Simulation summary

Within r2SCAN on HSE06 geometries, Ir on Al's site in wurtzite AlN (space group P63mc) (charge -1, spin 3/2, about C3v symmetry, nucleus: Al with 4 N at 1.89 Å, 5.12 Å from the atom with the most spin) is found to have a ²⁷Al quadrupolar coupling constant of 0.85 MHz and a Voronoi spin population of the atom of 0.004 electrons.